* amorphous mixed oxide of indium, gallium and zinc in the atomic proportions 3:1:1, Ga atom (neighbours O at 1.83, 1.84, 1.92 and 2.01 Å; H at 1.79 Å; nearest metal Ga at 2.99 Å; 1.79 Å from the defect) at an O vacancy with one H 2.1 Å away (charge -1; as H on metal; the missing O was bonded to 1 In and 3 Zn; the metals nearest to the vacant site are Zn at 1.6 Å, Zn at 1.9 Å, In at 2.0 Å, Zn at 2.7 Å and Zn at 3.3 Å): LAK on r2SCAN geometries (remark: such values missed their lab check; a learned potential made the glass; it may ionize in a larger cell; metals trap two of the electrons, and in HSE06 such forms are almost never as stable as charge +1) ⁷¹Ga NMR quadrupolar coupling parameter C_Q -25.4 MHz, asymmetry parameter η of the electric field gradient tensor 0.09